DFT results

According to PBEsol ΔSCF on r²SCAN+rVV10 geometries, a C atom (in C6H20Hf2N3O3; bonded to 3 H and N; one of 6 alike) of the adsorbed product of the step Hf-O-H* + Hf(NMe2)4 → Hf-O-Hf(NMe2)3* + HNMe2 (earlier: HfCl4 binds at O-H and loses Cl as HCl, then H2O replaces the grafted group's Cl with OH, releasing HCl (three times)) on low-cristobalite SiO2 (101) facet terminated by single silanols at 4.9/nm² (areal coverage of 0.61 per square nanometer) (remark: not checked against measurements; the product may have lower forms) has a C 1s core-level shift (CLS) vs. C bonded to 3 H and N in gas-phase TDMAH, averaged over 8 such atoms of -0.20 eV.
According to hybrid DFT (HSE06), a defect pair of a substitutional Se impurity and a substitutional Te impurity in c-Si (S = 1/2 center, net charge +1, symmetry ~C3v) (remark: probably depends on the cell's size; sensitive to the k-mesh) has a total spin population on the Se atoms of 0.03 electrons, a total spin population on the Si atoms of 0.96 electrons and a total spin population on the Te atoms of 0.01 electrons.
According to ωB97X-D3(BJ), the reactant complex of the gas-phase oxidative addition Pt(CH3)2(cod) + HF → PtH(CH3)2(cod)F (singlet; cod: 1,5-cyclooctadiene) has a F–H distance (bond broken in the reaction) of 0.95 Å, a F-H Mayer bond order (bond broken by the reaction) of 0.85, a separation of the platinum and fluorine atoms between which the reaction forms a bond of 3.19 Å, a Mayer bond order of the new Pt–F bond made by the reaction of 0.08, a separation of the platinum and hydrogen atoms between which the reaction forms a bond of 2.28 Å and a Mayer bond order of the new Pt–H bond made by the reaction of 0.07.
According to RPBE//r²SCAN+rVV10, the etch step (*Ge)GeHCl2 → *GeCl + GeHCl(g) (GeHCl leaving) on Ge(111), with one H on each top Ge atom (1.25 nm² cell) (remark: r2SCAN+rVV10 missed its lab check on barriers; a lower path may exist; the saddle may be that of another motion) has an activation energy of 1.26 eV, a ΔE‡_rev (from an intermediate) of 0.39 eV and an overall energy barrier (largest increase from any state to a subsequent one, including desorption) of 1.26 eV.
According to r²SCAN+rVV10, an unsupported (111) nanosheet comprising 6 cationic layers of m-Hf0.5Zr0.5O2 (P21/c) (Hf and Zr in alternate planes, bare, doped with 2 N for O and 1 O vacancy per 49 Å² cell, dopants in the outermost cation layer) (remark: not checked against measurements) has an average bond-vector distortion on doping, cation layer 1 counted from the dopant side of 0.40 Å, an average bond-vector distortion on doping, cation layer 2 counted from the dopant side of 0.10 Å, an average bond-vector distortion on doping, cation layer 3 counted from the dopant side of 0.03 Å, an average bond-vector distortion on doping, cation layer 4 counted from the dopant side of 0.01 Å, an average bond-vector distortion on doping, cation layer 5 counted from the dopant side of 0.00 Å and an average bond-vector distortion on doping, cation layer 6 counted from the dopant side of 0.00 Å.
At the DFT (r2SCAN) level, an O atom (bonded to 3 Ga; to 4 Ga without the defect; 2.06 Å from the defect) at an O vacancy holding one H (charge -1; as H on metal; the missing O was bonded to 3 Ga; nearest metals Ga at 1.9 Å, Ga at 2.0 Å, Ga at 2.2 Å, Ga at 3.0 Å and Ga at 3.2 Å) in Ga2O3 in the amorphous phase (remark: such values missed their lab check; a learned potential made the glass; metals trap two of the electrons) shows a NQCC C_Q for ¹⁷O of 4.75 MHz and a η_Q of 0.67.
At the RPBE + transition-state theory with a kT/h prefactor level, an As dangling bond (backed by two Ga and one In) near the interface of Al2O3 on In0.5Ga0.5As(110) (1.0 Å into the In0.5Ga0.5As from interface 1, the upper (110) face of In0.5Ga0.5As against Al2O3, total charge 0, reaction: As• + NH3 → As-NH2 + H) (remark: one path at one site in one model; the released atom ends up bonded, not free; an end point may not be fully relaxed; more than one step, with one saddle converged; not checked against measurements) shows a log10 of the backward rate constant in s⁻¹, including ZPE correction, at 125 °C of 5.2 and a log10 of the backward rate constant in s⁻¹, including ZPE correction, at 400 °C of 8.6.
According to DFT (r2SCAN), an O atom (bonded to 2 In and 1 Ga; 2.94 Å from the defect) at an O vacancy holding two H (charge 0; as two H on metals; the missing O was bonded to 2 In and 2 Ga; nearest metals Ga at 2.2 Å, In at 2.3 Å, In at 2.4 Å, Ga at 2.5 Å and In at 3.4 Å) in a-InGaZnO (In:Ga:Zn = 2:3:1) (remark: not checked against measurements; a learned potential made the glass; with the core hole its sign may differ) has an O 1s XPS binding energy shift (initial-state approximation) referenced to the mean of all O sites in the defect-free film of -0.25 eV and an O 1s BE shift (initial state only, same atom, defective minus pristine) of -0.22 eV.
According to DFT (r2SCAN), an ordered alloy with Mg on 1 of 16 Cu sites in Cu (Fm-3m) (neutral Cu15Mg cell of symmetry Im-3m, in tension along [110], other stresses relaxed) has a volume change at 1% tensile strain of 0.3 %, a volume change at 2.5% tensile strain of 0.7 %, a volume change at 5% tensile strain of 1.2 %, a volume change at 6.2% tensile strain of 1.4 %, a volume change at 7% tensile strain of 1.4 % and a volume change at 7.5% tensile strain of 1.4 %.
At the rev-vdW-DF2 level, CH4/Ti5Si3(0001) with mixed Si/Ti termination (remark: this method missed its lab check; the program warned about an electronic state) shows an adsorption energy ΔE_ads (exothermic negative) of -0.24 eV.
According to rev-vdW-DF2, the reaction NiCp(NO)* → Ni(NO)* + (Cp)* on Ni-terminated δ-Ni2Si(100) (axes b < a < c) precovered with 5.7 CH3 per nm² (simulation cell of 1.05 nm² in the surface plane) (remark: this method missed its lab check on clean surfaces' barriers; the layer rearranges into a higher form than its reference, and a lower one may exist; the clean surface was searched harder than the layer; it binds differently on the clean surface) has a ΔΔE_TS (covered − clean, each vs. gas phase) of 1.90 eV.
According to DFT (r2SCAN), an O atom (bonded to 2 In, 1 Ga and 1 Zn; 3.67 Å from the defect) at interstitial H (charge -1; as a hydroxyl; nearest metals Zn at 2.7 Å, In at 2.7 Å, In at 3.1 Å, Zn at 3.2 Å and Ga at 3.3 Å) in a-InGaZnO (In:Ga:Zn = 1:4:1) (remark: such values missed their lab check; a learned potential made the glass; metals trap two of the electrons, and in HSE06 such forms are almost never as stable as charge +1) has a NQCC C_Q for ¹⁷O of -3.01 MHz and a η_Q of 0.14.